Calculated properties

1. reaction 1/3 Ru3(CO)12(g) + 2 O2(g) → Ru(s) + 4 CO2(g): ωB97M(2) with measured sublimation enthalpies (remark: the same calculation in ωB97M-V missed its lab check) reaction enthalpy at 298 K -9.14 eV
2. reaction MoH2Cp2(g) + 10 HCOOH(g) → Mo(s) + 20 CO(g) + 16 H2(g): CCSD(T) with measured sublimation enthalpies reaction enthalpy at 298 K 12.96 eV
3. reaction Rh(MeCp)(chd)(g) + 9/4 (CH3)3CNH2(g) → Rh(s) + 75/8 C2H4(g) + 9/4 HCN(g), chd: 1,3-cyclohexadiene: CCSD(T) with measured sublimation enthalpies reaction enthalpy at 298 K 8.86 eV